{"formula": "gaseous Fe(CO)3", "case": "name: tricarbonyliron", "xc": "binary-encounter-Bethe (BEB) theory on Hartree-Fock orbitals with an ωB97M-V threshold", "remark": "not checked against measurements; Hartree-Fock's electronic state may differ from DFT's", "8 eV total electron ionisation (EI) cross-section [Å²]": 0.0829, "10 eV total electron ionisation (EI) cross-section [Å²]": 0.477, "12 eV total electron ionisation (EI) cross-section [Å²]": 0.837, "15 eV total electron ionisation (EI) cross-section [Å²]": 1.35, "20 eV total electron ionisation (EI) cross-section [Å²]": 2.64, "30 eV total electron ionisation (EI) cross-section [Å²]": 5.74}
{"formula": "gaseous SnMe", "case": "name: methyltin", "xc": "binary-encounter-Bethe (BEB) theory on Hartree-Fock orbitals with an ωB97M-V threshold", "remark": "not checked against measurements", "8 eV total electron ionisation (EI) cross-section [Å²]": 0.424, "10 eV total electron ionisation (EI) cross-section [Å²]": 1.28, "12 eV total electron ionisation (EI) cross-section [Å²]": 2.22, "15 eV total electron ionisation (EI) cross-section [Å²]": 3.33, "20 eV total electron ionisation (EI) cross-section [Å²]": 5.27, "30 eV total electron ionisation (EI) cross-section [Å²]": 7.32}
{"formula": "gaseous GaH2(NMe3)", "case": "name: dihydrido(trimethylamine)gallium", "xc": "binary-encounter-Bethe (BEB) theory on Hartree-Fock orbitals with an ωB97M-V threshold", "remark": "not checked against measurements", "8 eV total electron ionisation (EI) cross-section [Å²]": 0.495, "10 eV total electron ionisation (EI) cross-section [Å²]": 1.01, "12 eV total electron ionisation (EI) cross-section [Å²]": 1.68, "15 eV total electron ionisation (EI) cross-section [Å²]": 2.86, "20 eV total electron ionisation (EI) cross-section [Å²]": 5.72, "30 eV total electron ionisation (EI) cross-section [Å²]": 10.0}
{"formula": "gaseous GaMe(SMe)", "case": "name: (methanethiolato)(methyl)gallium", "xc": "binary-encounter-Bethe (BEB) theory on Hartree-Fock orbitals with an ωB97M-V threshold", "remark": "not checked against measurements", "8 eV total electron ionisation (EI) cross-section [Å²]": 0.106, "10 eV total electron ionisation (EI) cross-section [Å²]": 0.551, "12 eV total electron ionisation (EI) cross-section [Å²]": 1.45, "15 eV total electron ionisation (EI) cross-section [Å²]": 2.95, "20 eV total electron ionisation (EI) cross-section [Å²]": 5.94, "30 eV total electron ionisation (EI) cross-section [Å²]": 9.78}
{"formula": "gaseous La(tBu)Cl2", "case": "name: (tert-butyl)dichlorolanthanum", "xc": "binary-encounter-Bethe (BEB) theory on Hartree-Fock orbitals with an ωB97M-V threshold", "remark": "not checked against measurements; Hartree-Fock's electronic state may differ from DFT's", "8 eV total electron ionisation (EI) cross-section [Å²]": 0.0550, "10 eV total electron ionisation (EI) cross-section [Å²]": 0.556, "12 eV total electron ionisation (EI) cross-section [Å²]": 1.18, "15 eV total electron ionisation (EI) cross-section [Å²]": 3.87, "20 eV total electron ionisation (EI) cross-section [Å²]": 8.91, "30 eV total electron ionisation (EI) cross-section [Å²]": 15.6}
{"formula": "gaseous GaEt2", "case": "name: diethylgallium", "xc": "binary-encounter-Bethe (BEB) theory on Hartree-Fock orbitals with an ωB97M-V threshold", "remark": "not checked against measurements", "8 eV total electron ionisation (EI) cross-section [Å²]": 0.250, "10 eV total electron ionisation (EI) cross-section [Å²]": 0.697, "12 eV total electron ionisation (EI) cross-section [Å²]": 1.29, "15 eV total electron ionisation (EI) cross-section [Å²]": 2.64, "20 eV total electron ionisation (EI) cross-section [Å²]": 5.91, "30 eV total electron ionisation (EI) cross-section [Å²]": 10.5}
{"formula": "gaseous SnMe3", "case": "name: trimethyltin", "xc": "binary-encounter-Bethe (BEB) theory on Hartree-Fock orbitals with an ωB97M-V threshold", "remark": "not checked against measurements", "8 eV total electron ionisation (EI) cross-section [Å²]": 0.176, "10 eV total electron ionisation (EI) cross-section [Å²]": 0.612, "12 eV total electron ionisation (EI) cross-section [Å²]": 1.37, "15 eV total electron ionisation (EI) cross-section [Å²]": 2.61, "20 eV total electron ionisation (EI) cross-section [Å²]": 5.89, "30 eV total electron ionisation (EI) cross-section [Å²]": 10.1}
{"formula": "gaseous ZrCpBr", "case": "name: bromo(cyclopentadienyl)zirconium", "xc": "binary-encounter-Bethe (BEB) theory on Hartree-Fock orbitals with an ωB97M-V threshold", "remark": "not checked against measurements; Hartree-Fock's electronic state may differ from DFT's", "8 eV total electron ionisation (EI) cross-section [Å²]": 0.430, "10 eV total electron ionisation (EI) cross-section [Å²]": 1.12, "12 eV total electron ionisation (EI) cross-section [Å²]": 2.73, "15 eV total electron ionisation (EI) cross-section [Å²]": 5.42, "20 eV total electron ionisation (EI) cross-section [Å²]": 9.69, "30 eV total electron ionisation (EI) cross-section [Å²]": 15.2}
{"formula": "gaseous GaMe(PH3)", "case": "name: methyl(phosphine)gallium", "xc": "binary-encounter-Bethe (BEB) theory on Hartree-Fock orbitals with an ωB97M-V threshold", "remark": "not checked against measurements", "8 eV total electron ionisation (EI) cross-section [Å²]": 0.199, "10 eV total electron ionisation (EI) cross-section [Å²]": 0.879, "12 eV total electron ionisation (EI) cross-section [Å²]": 1.65, "15 eV total electron ionisation (EI) cross-section [Å²]": 2.97, "20 eV total electron ionisation (EI) cross-section [Å²]": 5.80, "30 eV total electron ionisation (EI) cross-section [Å²]": 9.17}
{"formula": "gaseous Sc(OMe)", "case": "name: methoxoscandium", "xc": "binary-encounter-Bethe (BEB) theory on Hartree-Fock orbitals with an ωB97M-V threshold", "remark": "not checked against measurements; its ionization threshold is unsure; Hartree-Fock's electronic state may differ from DFT's", "8 eV total electron ionisation (EI) cross-section [Å²]": 1.31, "10 eV total electron ionisation (EI) cross-section [Å²]": 2.50, "12 eV total electron ionisation (EI) cross-section [Å²]": 3.37, "15 eV total electron ionisation (EI) cross-section [Å²]": 4.59, "20 eV total electron ionisation (EI) cross-section [Å²]": 6.24, "30 eV total electron ionisation (EI) cross-section [Å²]": 8.24}
{"formula": "gaseous ZrCl2(NEt2)", "case": "name: dichloro(diethylamido)zirconium", "xc": "binary-encounter-Bethe (BEB) theory on Hartree-Fock orbitals with an ωB97M-V threshold", "remark": "not checked against measurements; Hartree-Fock's electronic state may differ from DFT's", "8 eV total electron ionisation (EI) cross-section [Å²]": 0.197, "10 eV total electron ionisation (EI) cross-section [Å²]": 0.531, "12 eV total electron ionisation (EI) cross-section [Å²]": 1.02, "15 eV total electron ionisation (EI) cross-section [Å²]": 3.22, "20 eV total electron ionisation (EI) cross-section [Å²]": 8.37, "30 eV total electron ionisation (EI) cross-section [Å²]": 15.6}
{"formula": "gaseous Ir(EtCp)(cod)", "case": "name: (1,5-cyclooctadiene)(ethylcyclopentadienyl)iridium", "xc": "binary-encounter-Bethe (BEB) theory on Hartree-Fock orbitals with an ωB97M-V threshold", "remark": "not checked against measurements; Hartree-Fock's electronic state may differ from DFT's", "8 eV total electron ionisation (EI) cross-section [Å²]": 0.262, "10 eV total electron ionisation (EI) cross-section [Å²]": 1.06, "12 eV total electron ionisation (EI) cross-section [Å²]": 2.90, "15 eV total electron ionisation (EI) cross-section [Å²]": 6.93, "20 eV total electron ionisation (EI) cross-section [Å²]": 15.5, "30 eV total electron ionisation (EI) cross-section [Å²]": 28.3}
{"formula": "gaseous IrCp(CO)(NH3)", "case": "name: ammine(carbonyl)(cyclopentadienyl)iridium", "xc": "binary-encounter-Bethe (BEB) theory on Hartree-Fock orbitals with an ωB97M-V threshold", "remark": "not checked against measurements; Hartree-Fock's electronic state may differ from DFT's", "8 eV total electron ionisation (EI) cross-section [Å²]": 0.630, "10 eV total electron ionisation (EI) cross-section [Å²]": 1.55, "12 eV total electron ionisation (EI) cross-section [Å²]": 3.09, "15 eV total electron ionisation (EI) cross-section [Å²]": 5.36, "20 eV total electron ionisation (EI) cross-section [Å²]": 9.72, "30 eV total electron ionisation (EI) cross-section [Å²]": 16.6}
{"formula": "gaseous SnMe2I", "case": "name: iododimethyltin", "xc": "binary-encounter-Bethe (BEB) theory on Hartree-Fock orbitals with an ωB97M-V threshold", "remark": "not checked against measurements", "8 eV total electron ionisation (EI) cross-section [Å²]": 0.0645, "10 eV total electron ionisation (EI) cross-section [Å²]": 0.523, "12 eV total electron ionisation (EI) cross-section [Å²]": 1.90, "15 eV total electron ionisation (EI) cross-section [Å²]": 4.17, "20 eV total electron ionisation (EI) cross-section [Å²]": 7.95, "30 eV total electron ionisation (EI) cross-section [Å²]": 12.5}
{"formula": "gaseous InMe(SiMe3)", "case": "name: methyl(trimethylsilyl)indium", "xc": "binary-encounter-Bethe (BEB) theory on Hartree-Fock orbitals with an ωB97M-V threshold", "remark": "not checked against measurements", "8 eV total electron ionisation (EI) cross-section [Å²]": 0.534, "10 eV total electron ionisation (EI) cross-section [Å²]": 1.31, "12 eV total electron ionisation (EI) cross-section [Å²]": 2.17, "15 eV total electron ionisation (EI) cross-section [Å²]": 4.08, "20 eV total electron ionisation (EI) cross-section [Å²]": 8.61, "30 eV total electron ionisation (EI) cross-section [Å²]": 14.5}
{"formula": "gaseous Ga(NEt2)", "case": "name: (diethylamido)gallium", "xc": "binary-encounter-Bethe (BEB) theory on Hartree-Fock orbitals with an ωB97M-V threshold", "remark": "not checked against measurements", "8 eV total electron ionisation (EI) cross-section [Å²]": 0.0711, "10 eV total electron ionisation (EI) cross-section [Å²]": 0.789, "12 eV total electron ionisation (EI) cross-section [Å²]": 1.60, "15 eV total electron ionisation (EI) cross-section [Å²]": 3.07, "20 eV total electron ionisation (EI) cross-section [Å²]": 6.47, "30 eV total electron ionisation (EI) cross-section [Å²]": 11.4}